GGA-PBE predicts that K2PbSnICl5 in Pmmm has a computed E<sub>g</sub>^dir of 1.094 eV.
GGA-PBEsol gives MgSiO<sub>3</sub> in Imm2, no. 44 a computed E<sub>g</sub>^dir of 4.567 eV. Experiment gives MgSiO3 (enstatite, Pbca) a band gap of 8.8 eV (300 K, normal-incidence specular reflectance).